Computed values

Task: estimate the r2SCAN+rVV10 result for In5Te6 (C2/m).
Answer: shear modulus 23 GPa and E-modulus 59 GPa

Task: estimate the r2SCAN meta-GGA result for Zn2Pt2Ir2WTi (P-4m2, No. 115).
Answer: shear modulus 93 GPa and E-modulus 247 GPa

Q: What does r2SCAN meta-GGA give for WNb2La2BaO12 (C2/c, No. 15)?
A: The shear modulus is 27 GPa and the E-modulus is 73 GPa.

Q: What does r2SCAN+rVV10 give for Ga9Cd3Ag7Te20 (R3, No. 146)?
A: The shear modulus is 14 GPa and the E-modulus is 37 GPa.

Task: estimate the r2SCAN+rVV10 result for Sn2TeSe (Pmc21, No. 26).
Answer: shear modulus 18 GPa and E-modulus 44 GPa

Task: estimate the r2SCAN meta-GGA result for NpTa3B4O16 (C222).
Answer: shear modulus 144 GPa and E-modulus 368 GPa

Q: What does DFT (PBEsol) give for Co2PaY2 (C2/c, No. 15)?
A: The shear modulus is 36 GPa and the E-modulus is 97 GPa.

Task: estimate the r2SCAN meta-GGA result for V3Co2PN (P4/mmm).
Answer: shear modulus 89 GPa and E-modulus 234 GPa